Calculations on W2CuRuIr2Rh2 (C222) with DFT (r2SCAN) yield a theoretical energy band gap of 0.00 eV.
Calculations on orthorhombic barium strontium magnesium phosphide (BaSrMgP2) (No. 36) with hybrid DFT (HSE06) yield a theoretical energy band gap of 1.70 eV.
Calculations on orthorhombic TaW3Mo4 intermetallic (No. 47) (constrained to the TaNb3Mo4 lattice) with DFT-PBEsol yield a theoretical energy band gap of 0.00 eV.
With DFT-PBEsol, we obtain for L12 NiPt3 ([110], [001] shear strain component = +6.75%) a theoretical energy band gap of 0.00 eV.